transition-state theory on HSE06-D3(BJ)//r2SCAN+rVV10 gives the etch step (*Si)2(*SiCl)SnCl + HCl(g) → (*Si)(*SiCl)SnCl2 + *SiH (HCl breaking the Sn-Si back bond; Sn in place of the reacting Si atom) on (2×1)-reconstructed Si(100) surface with each dimer atom capped by a single Cl (1.18 nm² surface cell) (remark: r2SCAN+rVV10 missed its lab check on barriers; a higher saddle may lie on the way; a lower path may exist) a log10(r/s⁻¹) for barrier crossing per vacant site from the gas at 1 Torr and 25 °C of -21.9, a log10(r/s⁻¹) for barrier crossing per vacant site from the gas at 1 Torr and 250 °C of -11.3, a log10(r/s⁻¹) for barrier crossing per vacant site from the gas at 1 Torr and 600 °C of -5.5, a log10(k/s⁻¹) for barrier crossing from the adsorbed state at 25 °C of -15.8 and a log10(k/s⁻¹) for barrier crossing from the adsorbed state at 250 °C of -4.1.

transition-state theory on r2SCAN+rVV10 gives the reaction O-SiMe3* + O3 → O-SiMe2(OOOMe)* (oxidant's insertion; following O-H* + SiMe3(NMe2) → O-SiMe3* + HNMe2; the grafted Si is bonded to one O of the surface) on OH-terminated α-cristobalite SiO2(101), 4.9 single SiOH/nm² (1.63 nm² surface cell) (remark: not checked against measurements; one determinant describes ozone poorly) a log10(rate/s⁻¹) per free site from the gas at 1 Torr, 100 °C of -7.9, a log10(rate/s⁻¹) per free site from the gas at 1 Torr, 200 °C of -5.9, a log10(rate/s⁻¹) per free site from the gas at 1 Torr, 300 °C of -4.6, a log10(rate/s⁻¹) per free site from the gas at 1 Torr, 400 °C of -3.7, a log10(k/s⁻¹) from the adsorbed state at 100 °C of -2.1 and a log10(k/s⁻¹) from the adsorbed state at 200 °C of 0.7.